DFT results

PBEsol on r²SCAN geometries gives interstitial F (2.5 Å into the orthorhombic Hf0.5Zr0.5O2 from the electrode's outer plane that the polarization points towards; nearest its centre are F at 0.0 Å, Zr at 2.1 Å and Zr at 2.1 Å) in a stack of o-phase Hf0.5Zr0.5O2 with W(001) top and bottom electrodes and 6.0 added O per nm² (remark: atoms' shifts narrowly missed their lab check; one small model of the interface; the stack has a lower, rebuilt form; includes a wider rearrangement of the stack) an initial-state Zr 3d core-electron binding energy shift (ΔCEBE) induced by the defect on one atom lying 2.1 Å from its centre, the lower in value of 2 classes at that radius of -0.19 eV, an initial-state Zr 3d core-electron binding energy shift (ΔCEBE) induced by the defect on one atom lying 2.1 Å from its centre, the higher in value of 2 classes at that radius of 0.09 eV, a defect-induced initial-state O 1s CLS of a single atom at 2.5 Å from the centre of the defect of -0.11 eV, a mean defect-induced chemical shift of the oxygen 1s binding energy (initial state, 2 atoms at 2.6 Å from the defect centre) of -0.10 eV, a defect-induced initial-state O 1s CLS of a single atom at 2.7 Å from the centre of the defect of -0.29 eV and an initial-state O 1s core-electron binding energy shift (ΔCEBE) induced by the defect on one atom lying 2.8 Å from its centre, the lower in value of 2 classes at that radius of -0.42 eV.